Cleavage on the (112) plane of MoSi₂ in I4/mmm (C11b structure, cleaved between layers 0.67 Å apart, both surfaces Si-terminated) was studied in DFT-r2SCAN, where its cohesive stress at a rigid separation of 1.05 Å equals 34.1 GPa, its cohesive stress at a rigid separation of 1.4 Å equals 19.5 GPa, its cohesive stress at a rigid separation of 1.9 Å equals 7.33 GPa, its cohesive stress at a rigid separation of 2.6 Å equals 2.52 GPa and its cohesive stress at a rigid separation of 3.6 Å equals 0.76 GPa. Within ωB97M-V//ωB97X-D3(BJ), gaseous Mo(SiHCl2)Cl4 is found to have a lowest-energy spin multiplicity of 2. Within r²SCAN+rVV10, GaEt3 adsorbed on fluorinated α-Al2O3(0001), with 15.3 bridging F per nm² (molecular adsorption, coverage 0.73 nm⁻²) (remark: not checked against measurements) is found to have an adsorption energy, defined as E(adsorbate/surface) − E(surface) − E(free adsorbate) of -0.58 eV. An In atom (neighbours O at 2.05, 2.15, 2.16 and 2.30 Å; H at 1.85 Å; nearest metal In at 3.22 Å; 1.85 Å from the defect) at an O vacancy holding two H (charge 0; as two H on metals; the missing O was bonded to 2 In, 1 Ga and 1 Zn; nearest metals In at 2.1 Å, In at 2.1 Å, Ga at 2.3 Å, Zn at 2.8 Å and Ga at 3.3 Å) in a-InGaZnO (In:Ga:Zn = 3:1:2) was studied in HSE06 on r²SCAN geometries (remark: such values missed their lab check, which had only other elements; a learned potential made the glass; includes a lasting rearrangement of the glass), where its C_Q (e²qQ/h) of ¹¹⁵In equals 177 MHz and its EFG tensor asymmetry equals 0.35. the loss of one H atom from adsorbed CH₃C(CH₃)O to the Cu(111) surface, leaving CH₃C(CH₂)O* and H* was studied in harmonic transition-state theory on RPBE//rev-vdW-DF2, where its log10(k_rev/s⁻¹) at 300 °C, per site at unit coverages equals 9.3 and its log10 of the fraction of gas-phase collisions with the surface that lead to reaction at 300 °C equals -17.2. defective BaTiO₃ in the perovskite structure with 1 O vacancy and 1 Ti-site Ba per 8 f.u. (lowest-energy config. found, zero-stress cell, s.g. Cm, pc axes a ≤ b ≤ c, monodomain, const. strain, 0 K) was studied in DFT-PBEsol (remark: the same calculation in r2SCAN+rVV10 missed its lab check; the cell is polar, so this may be a frozen ferroelectric's response), where its large-signal εr (E ∥ b, ±1 MV/cm) equals 76.4, its b-axis induced polarization at E = 1 MV/cm (stiffer bias polarity) equals 5.42 μC/cm², its energy-storage density W at E = 1 MV/cm (E ∥ b, stiffer polarity) equals 2.57 J/cm³, its ΔPb from 0 to 1 MV/cm (E ∥ b, softer sense) equals 7.93 μC/cm² and its energy-storage density W at E = 1 MV/cm (E ∥ b, softer polarity) equals 2.72 J/cm³. An F atom (bonded to Al of the surface; F-surface Al 1.69 Å; one of 2 alike) of reacted SF6 (split into F3S (on N) and 3 × F (on Al)) on clean AlN(101̄0) (surface concentration Γ = 1.08 nm⁻²) was studied in r²SCAN on r²SCAN+rVV10 geometries (remark: other products may be lower), where its ground-state partial charge on F from Bader analysis equals -0.87 e, its Q_Bader of F (final state, incl. core-hole charge) equals -0.03 e, its adsorbate Bader electron gain in the core-hole state (overstates charge transfer) equals 0.15 and its range of initial-state F 1s core-level shifts among like atoms (max − min) equals 0.08 eV. the loss of one Cl atom from adsorbed BHCl to the Rh(111) surface, leaving BH* and Cl* was studied in r²SCAN+rVV10//rev-vdW-DF2 (remark: not checked against measurements; the slab's lower magnetic state isn't used), where its reaction energy for separately adsorbed reactants and products equals -0.98 eV.